LAK on r2SCAN geometries run on Ti-doped 4H-SiC (P6₃mc, 1.56% of C sites substituted, 7.6×10²⁰ cm⁻³), r2SCAN cell dimensions of the dopant-free crystal, periodic neutral dopants, k site 4-fold coordinated by Si, local point group m, spin-orbit effects excluded (remark: not checked against measurements) finished: doping-induced shift of the fourth-lowest level in the CB-edge splitting = 0.319 eV, share of the conduction band edge spectral weight carried by its fourth-lowest sublevel = 21 %
LAK on r2SCAN+rVV10 geometries run on 2H-stacked MoS2 (P63/mmc) in which iron substitutes for 4.17% of the molybdenum atoms (impurity density 7.7×10²⁰ cm⁻³), 3D bulk layered phase, charge-neutral ordered dopants, undoped r2SCAN+rVV10 cell, mm2 dopant site, no spin-orbit (remark: not checked against measurements; another form is close in energy, and other methods may prefer it) finished: shift on doping of the fourth-lowest level into which the conduction band edge splits (minority spin) = 0.276 eV, spectral weight of the fourth-lowest level into which the conduction band edge splits (minority spin) = 12 %
LAK on r2SCAN+rVV10 geometries run on 2H-MoS2 (P63/mmc) with Os on 4.17% of the Mo sites (7.7×10²⁰ cm⁻³), bulk layered crystal, periodic array of neutral dopants, at the undoped r2SCAN+rVV10 lattice, site symmetry mm2, no spin-orbit coupling (remark: not checked against measurements) finished: doping-induced shift of the fourth-lowest level in the CB-edge splitting = 0.258 eV, share of the conduction band edge spectral weight carried by its fourth-lowest sublevel = 8 %
LAK on r2SCAN geometries run on InAlP2 (P-4m2) containing 1.4×10²¹ C atoms/cm³ in place of 12.5% of the Al atoms, ordered alloy host, neutral periodic dopants, undoped r2SCAN lattice kept, Wyckoff site symmetry m, no SOC (remark: not checked against measurements; another form is close in energy, and other methods may prefer it) finished: shift on doping of the fourth-lowest level into which the conduction band edge splits (minority spin) = 0.426 eV, spectral weight of the fourth-lowest level into which the conduction band edge splits (minority spin) = 14 %